We ran r2SCAN with HSE06 band edges on the point defect S_O in Pt3MgO6 in Cmmm (8p site at (0.21, 0.37, 0), in equilibrium with the host's decomposition products) and found that its E_f(q = 0, EF = E_VBM) is 4.43 eV.
We ran HSE06 on the point defect Ru_Si in 3C-SiC in F-43m and found that its PL band width W(300 K) for electron capture by the +1 state is 0.36 eV.
We ran r2SCAN with HSE06 band edges on the point defect Mg_In in AlInCu2S4 in I-4 (Δμ at the growth limit of lowest defect ΔHf) and found that its E_f(q = 0, EF = E_VBM) is 0.96 eV and its E_f(q = -1, EF = E_VBM) is 1.10 eV.
When Si on P's site in Ag3P11 in Cm (site 4b at 0.33 0.28 0.27, in the growth that favours it most) is calculated with r2SCAN with HSE06 band edges, the E_f(q = 0, EF = E_VBM) is 1.17 eV and the E_f(q = -1, EF = E_VBM) is 1.21 eV.
When the (0001) surface plane of Mn4B2S6O25 in P-3 (Mn termination above 3 O) is calculated with r2SCAN+U, the E_surf is 0.49 J/m2.
We ran HSE06 on the (101) surface plane of CdMgGe2P4 in I-4 (a half-occupied layer of P termination above Cd, from the bulk band edges) and found that its valence band maximum below the vacuum level is 5.25 eV.
When Vac_Sr migration in AlPd2Sr2 in Fdd2 (path: the easiest that leads in all three directions) is calculated with r2SCAN on a learned potential's paths, the Em (3D) is 0.51 eV.
When the point defect Li_Be in BeMgO2 in Pna21 is calculated with r2SCAN with HSE06 band edges (remark: further charges may be stable), the zero-phonon line for electron capture in charge state 0 is 4.50 eV, the Franck–Condon shift for electron capture at charge 0 is 1.34 eV, the mean phonon energy Eph for capture of an electron by the 0 charge state is 84 meV, the Huang–Rhys factor S (lower bound, electron capture, q = 0) is 16.0, the classical CC-diagram barrier to nonradiative electron trapping by a defect of charge 0 is 1.85 eV and the emission peak energy for radiative electron capture in charge state 0 is 3.15 eV.
When the (010) surface plane of Sr2Sb2O2S3 in C2/m (Sr2Sb2O2S3 termination above Sr2Sb2O2S3) is calculated with r2SCAN, the work function φ is 3.38 eV.
When Au3F8 in P21/c is calculated with r2SCAN+rVV10, the exfoliation energy normalised by in-plane area is 26.1 meV/Å^2, the exfoliation energy is 97 meV per atom and the single-layer ionization energy (IE) is 8.14 eV.
When Al and Ga on each other's sites in Ga3AlN4 in P-43m (charge: 0) is calculated with r2SCAN, the swap energy ΔE_swap for two nearby atoms is 0.00 eV.
We ran PBE0 on the N_O–H_i pair in A-La2O3 (remark: the host may rearrange around N_O–H_i(+6); N_O–H_i(+6) may not be converged; the host may rearrange around N_O(+5); N_O(+5) may not be converged) and found that its binding energy Eb (energy released on pairing) for N_O[5+] + H_i[+] ⇌ (N_O–H_i)[6+] is -0.46 eV.
We ran HSE06 on the point defect Vac_As in Al2AsP in P-4m2 (remark: further charges may be stable) and found that its E(3+/+) - E_VBM is 0.31 eV, its E_CBM - E(3+/+) is 1.60 eV, its E(+/−) - E_VBM is 1.33 eV and its E_CBM - E(+/−) is 0.58 eV.
We ran r2SCAN on the interchange of one Fe atom and one V atom in Fe5V in P4/mmm (charge: 0) and found that its swap energy ΔE_swap for two nearby atoms is -0.34 eV.
We ran r2SCAN on the (110) surface of L12 LaSn3 in Pm-3m (ending in LaSn over 2 Sn) and found that its work function φ is 3.35 eV.
When the (10-11) surface plane of AlGa2Rh4Y in R-3m (a half-occupied layer of Ga termination above Rh) is calculated with r2SCAN, the work function φ is 3.48 eV.
We ran r2SCAN on migration of the Al_Mg–Vac_Mg pair in MgO (1- charge state) and found that its barrier to long-range migration in three dimensions is 2.20 eV and its highest TS energy among impurity hops is 2.20 eV.
We ran r2SCAN with HSE06 band edges on In vacancy in In2S3 in R-3c and found that its zero-phonon line for electron capture in charge state +3 is 0.73 eV, its Franck–Condon shift for electron capture at charge +3 is 1.34 eV, its mean phonon energy Eph for capture of an electron by the +3 charge state is 17 meV, its Huang–Rhys factor S (lower bound, electron capture, q = +3) is 79.3 and its classical CC-diagram barrier to nonradiative electron trapping by a defect of charge +3 is 0.07 eV.
When F on O's site in scheelite-type BaWO4 in I41/a is calculated with HSE06, the E(+/0) - E_VBM is 4.23 eV, the E_CBM - E(+/0) is 2.09 eV, the E(0/−) - E_VBM is 5.08 eV and the E_CBM - E(0/−) is 1.24 eV.
We ran r2SCAN+rVV10 with HSE06 band edges on the point defect Vac_Rb in CdRbCl3 in Pnma (remark: further charges may be stable) and found that its no. of unpaired e⁻ (charge 0) is 1 and its no. of unpaired e⁻ (charge -1) is 0.00.
When the point defect Sn_As in α-As2Te3 in C2/m (site multiplicity 4, Wyckoff letter i, coordinates 0.29, 0, 0.86) is calculated with r2SCAN+rVV10 with HSE06 band edges, the zero-phonon line for hole capture in charge state -1 is 0.46 eV, the Franck–Condon relaxation energy on hole trapping by the -1 charge state is 0.09 eV, the photoluminescence peak energy for radiative recombination of a valence-band hole with the defect in charge state -1 is 0.37 eV and the PL FWHM (300 K, hole capture, initial charge -1) is 0.16 eV.
We ran r2SCAN on Cu migration by the interstitial mechanism in SiO2 (α-quartz, charge +1) (remark: this method missed its lab check) and found that its [0 0 1] migration barrier is 0.07 eV.
We ran r2SCAN+rVV10 with HSE06 band edges on the point defect N_Se in WSeS in P-3m1 (Δμ at the growth limit of lowest defect ΔHf) and found that its defect formation enthalpy with the Fermi energy at midgap is 0.77 eV.
When the point defect N_S in BeMgS2 in I-42d (Δμ at the growth limit of lowest defect ΔHf) is calculated with r2SCAN with HSE06 band edges, the defect formation enthalpy with the Fermi energy at midgap is 1.87 eV.